Al2Cu2Ga (P-3m1, trigonal) was studied in optB88-vdW, where its formation enthalpy equals -0.11 eV per atom.

GaPdRuZr (I-4m2, tetragonal) was studied in TM, where its formation enthalpy equals -0.66 eV per atom.

Within mBJ, Ge2HgO6Zn (R3, rhombohedral) is found to have a conduction-band effective mass of 0.26 m₀.

Cd2PbSe4Zn (Pm, monoclinic) (-1.2% (001) biaxial strain) was studied in HSE, where its calculated lowest direct band-gap energy E_dir equals 2.018 eV, its energy difference ΔE with respect to the unstrained lattice equals 1.314 meV/atom and its average in-plane normal stress (+ tensile, − compressive) equals -0.619 GPa.

Cd3Zn2STe4 (Cm) was studied in vdW-DF3-opt2, where its conduction-band effective mass equals 0.06 m₀.

Within r²SCAN, TiPdAu2 (Pmmn) is found to have a formation enthalpy of -0.49 eV per atom.

Within HSE, As2SiZn (R3m, rhombohedral) (-2% (11-20) biaxial strain) is found to have a calculated E_gap of 0.00 eV. In the lab, unstrained As2SiZn (chalcopyrite, I-42d) shows a band gap of 1.74 eV (300 K).

GeIr3La2 (R-3m, rhombohedral) was studied in GGA-PBEsol, where its bulk modulus K equals 165 GPa.

Mg2Se3Sn2Te (Cm, monoclinic) (-2% (100) biaxial strain) was studied in r²SCAN, where its maximum first-shell bond length around tin equals 3.113 Å and its lattice strain perpendicular to the (100) planes equals 1.512 %.

Al3Co2Ir (P4/mmm, tetragonal) was studied in PBEsol+SOC, where its total magnetic moment per atom equals 0.05 μ_B/atom.

HfS6Se2TiZr2 (Cm, monoclinic) was studied in r²SCAN+D3(BJ) (remark: doubtful), where its conduction-band effective mass equals 0.65 m₀.

Within r²SCAN, LN-type O3TiZn (-3% (0001) biaxial strain) (remark: without LO-TO splitting) is found to have a highest-frequency Γ mode without LO–TO splitting of 817 cm^-1.